When the reaction Ru(Me-amd)2(CO)* → Ru(Me-amd)2* + CO* on Ru(10-15) (Me-amd: N,N'-dimethylacetamidinate) is calculated with rev-vdW-DF2 (remark: this method missed its lab check; an earlier saddle may be higher; the top lies below the separated reactants or products), the activation barrier relative to the adsorbed reactant is -0.01 eV.
When the reaction Ti(CH3NCH2)(N(CH3)2)* → Ti(N(CH3)2)* + CH3NCH2* on Al-terminated Al3Ti(110) is calculated with RPBE//rev-vdW-DF2 (remark: the program warned about an electronic state), the activation barrier relative to the adsorbed reactant is 1.60 eV.
We ran RPBE//rev-vdW-DF2 on CH₂C(O)CHCO* → CH₂C(CH)O* + CO* on Rh(111) and found that its activation barrier relative to the adsorbed reactant is 0.60 eV.
We ran RPBE//rev-vdW-DF2 on SiHCl₂* → SiCl₂* + H* on Ni/Si-terminated NiSi(111) and found that its activation barrier relative to the adsorbed reactant is 0.48 eV.
When the AlI(a) → Al(a) + I(a) dissociation step on the Mo(321) facet is calculated with RPBE//rev-vdW-DF2, the activation barrier relative to the adsorbed reactant is 0.07 eV and the ETS relative to the gas-phase reactant is -3.33 eV.
We ran r2SCAN+rVV10//rev-vdW-DF2 on the reaction Al(CH3CH(CH2)CH3)3* → Al(CH3CH(CH2)CH3)2* + CH3CH(CH2)CH3* on Al-terminated Al3Ta(110) (remark: the same calculation in rev-vdW-DF2 missed its lab check) and found that its activation barrier relative to the adsorbed reactant is 0.04 eV and its ETS relative to the gas-phase reactant is -1.27 eV.
We ran RPBE//rev-vdW-DF2 on the elementary step SiF₂N(CH₃)₂* + * → SiFN(CH₃)₂* + F* on C54-TiSi₂(111) with Si termination and found that its activation barrier relative to the adsorbed reactant is 0.70 eV.
We ran r2SCAN+rVV10//rev-vdW-DF2 on CH₃CH(CH₂)CH₂* → CH₃C(CH₂)CH₂* + H* on Al/Ir-terminated IrAl(110) (remark: the same calculation in rev-vdW-DF2 missed its lab check) and found that its activation barrier relative to the adsorbed reactant is 0.64 eV.
We ran optB88-vdW//rev-vdW-DF2 on the reaction SiI3CH3* → CH3* + SiI3* on Si-terminated Mo3Si(110) (remark: the same calculation in rev-vdW-DF2 missed its lab check) and found that its activation barrier relative to the adsorbed reactant is 1.62 eV and its ETS relative to the gas-phase reactant is -0.56 eV.
When dissociation of adsorbed MoF₄ into MoF₃* and F* on Si-terminated t-MoSi₂(112) (tetragonal) is calculated with r2SCAN+rVV10//rev-vdW-DF2 (remark: the same calculation in rev-vdW-DF2 missed its lab check; the saddle is mainly another motion than the bond's breaking), the activation barrier relative to the adsorbed reactant is 0.23 eV.
We ran r2SCAN+rVV10//rev-vdW-DF2 on the reaction CH3CHO* → CH3CO* + H* on Si-terminated CoSi2(111) (remark: the same calculation in rev-vdW-DF2 missed its lab check) and found that its activation barrier relative to the adsorbed reactant is 0.62 eV and its ETS relative to the gas-phase reactant is -0.67 eV.
When the reaction Mo(NH2)F2* → Mo(NH2)F* + F* on Mo/N-terminated β-Mo2N(001) is calculated with rev-vdW-DF2 (remark: this method missed its lab check), the activation barrier relative to the adsorbed reactant is 0.51 eV.
We ran optB88-vdW//rev-vdW-DF2 on hydrogen transfer from adsorbed SiH₃I to the Si-terminated TiSi(210) surface (b < c < a setting) to form adsorbed SiH₂I (remark: the same calculation in rev-vdW-DF2 missed its lab check; it probably has a faster way to split) and found that its activation barrier relative to the adsorbed reactant is 0.19 eV and its ETS relative to the gas-phase reactant is -1.49 eV.
We ran rev-vdW-DF2 on CH* dissociation to C* and H* on Ir(111) at a precoverage of 7.8 CH nm⁻² (periodic surface cell of 1.03 square nanometres) (remark: this method missed its lab check on clean surfaces' barriers) and found that its activation barrier relative to the adsorbed reactant is 1.30 eV, its activation energy of the reverse reaction from the separately adsorbed products is 0.45 eV and its change in transition-state energy from the clean surface, with both energies relative to the gas is 0.83 eV.
We ran rev-vdW-DF2 on the reaction IrCl(CO)* → Ir(CO)* + Cl* on Si-terminated IrSi(011) (axes b < a < c) (remark: this method missed its lab check) and found that its activation barrier relative to the adsorbed reactant is 0.42 eV.
We ran r2SCAN+rVV10//rev-vdW-DF2 on the reaction Ti(C2H5)CpCl2* → Ti(C2H4)CpCl2* + H* on Al-terminated γ-TiAl(110) (remark: the same calculation in rev-vdW-DF2 missed its lab check; the energy of spin polarization is rev-vdW-DF2's; the barrier may be too low, as DFT didn't follow the whole path; the barrier may be far too high, as the path may not begin at the reactant's lowest pose; the slab's lower magnetic state isn't used) and found that its activation barrier relative to the adsorbed reactant is 1.06 eV.
When CH₃CHC_ads → CH₂CHC_ads + H_ads on aluminum-terminated theta-phase CuAl₂(001) is calculated with optB88-vdW//rev-vdW-DF2 (remark: the same calculation in rev-vdW-DF2 missed its lab check), the activation barrier relative to the adsorbed reactant is 0.97 eV.